DFT results

1. NaAgBaFeV2O8 (P3m1, trigonal): r²SCAN (remark: doubtful: the cell and its end members may not have kept one structure) ΔH_mix relative to Na2BaFeV2O8 (P-3m1) and Ag2BaFeV2O8 (P-3m1) 59.85 meV/atom